Simulation summary

1. Sb2Te(0001) [P-3m1] grown on ZrO2(101) [P4_2/nmc]: r²SCAN+rVV10 (remark: this method failed a lab check: work of separation) W_sep 0.356 J m⁻²
2. Ga2O3(01-12) [R-3c] grown on ZrSe3(001) [P2_1/m]: r²SCAN+rVV10 W_sep 0.419 J m⁻², shortest interatomic distance across the interface 2.91 Å, interfacial dipole 0.654 eV
3. GaSe(0001) [P-6m2] grown on Er2O2Se(0001) [P-3m1]: r²SCAN+rVV10 W_sep 0.475 J m⁻², shortest interatomic distance across the interface 3.26 Å, interfacial dipole -0.463 eV
4. F-43m InP(110) on P42/nmc ZrO2(100): r²SCAN+rVV10 W_sep 0.631 J m⁻², shortest interatomic distance across the interface 2.10 Å, interfacial dipole 1.56 eV
5. MgSb2O6(001) [P4_2/mnm] grown on CsAuCl3(001) [I4/mmm]: r²SCAN+rVV10 W_sep 0.247 J m⁻², shortest interatomic distance across the interface 2.70 Å, interfacial dipole 0.669 eV
6. NbN(100) [Fm-3m] grown on GaN(100) [F-43m]: r²SCAN+rVV10 (remark: this method failed a lab check: work of separation) W_sep 4.13 J m⁻²
7. NbAs2(001) [C2/m] grown on Mg3P2(110) [Ia-3]: r²SCAN+rVV10 (remark: this method failed a lab check: work of separation) W_sep 1.72 J m⁻²
8. P63/mmc Zr3Al3C5(0001) on I4/mmm TiAl3(001): r²SCAN+rVV10 W_sep 2.79 J m⁻², shortest interatomic distance across the interface 2.59 Å, contact potential difference Φ(film) − Φ(substrate) -1.51 eV